At the PBEsol level, Pb substituting for Tl in KTlTe5 (Cm) (1 in 4) shows an energy of substitution of -0.08 eV.
At the HSE06 level, V_Sb[0] in tetragonal CaScSb (P4/nmm) (24-atom cell) shows an average DOS within approximately ±0.4 eV of the Fermi level of 0.527 states/eV per atom.
According to vdW-DF3-opt1, S_i[0] in monoclinic Mg2Pb5S7 (C2/m) (42-atom cell, from the pure elements) (remark: doubtful: it includes the strain energy of another functional's geometry) has a formation energy of 1.26 eV.
According to HSE06, a (110)-cut slab of W2PtPd3 (about 9 Å thick (on the ordered crystal's own axes), with Cu for the outermost Pd) has a calculated band gap of 0.00 eV.
At the rVV10 level, a sheet of Hf2S3Se (P21/m) (3 layers) shows an electron affinity (EA) of 5.26 eV.
According to HSE06, In_Sr in double perovskite strontium aluminum niobate (1 in 8) has a calculated maximum bandgap in the neighbourhood of the Fermi energy of 1.536 eV, a calculated energy separation between the highest filled and lowest empty states of 1.138 eV, a net magnetic moment of the simulation cell (spin only) of 1 μB and a largest on-site spin moment of 0.541 μB.
According to AM05, tetragonal Ca6VO8 (I4/mmm) has a spin polarization near the Fermi level of 98.04 % and a largest on-site spin moment of 0.930 μB.
According to SOGGA, orthorhombic CoRuPt2Ni6Al6 (Imm2) has a calculated band gap of 0.00 eV.
At the HSEsol level, orthorhombic MgSc5Cu3Ni3 (Imm2) (remark: doubtful: it includes the strain energy of another functional's geometry) shows a mixing energy relative to MgSc5Cu6 and MgSc5Ni6 in the Immm structure of 3.336 meV/atom.
According to HSE06, a (11-20) slab of hexagonal Ba2PdCuP2 (P-6m2) (4.2 Å film) (remark: doubtful: it includes the strain energy of another functional's geometry) has a surface energy γ of 0.70 J/m².
According to r²SCAN+SOC, a (1 1 0) slab of orthorhombic TaCo (Cmcm) (4.2 Å film) has a work function Φ of 4.07 eV.
At the r²SCAN level, a (10-10) slab of hexagonal Ta2VFe3 (P63/mmc) (8.4 Å film) (remark: doubtful) shows a magnetization M of 0.87 Bohr magnetons per atom.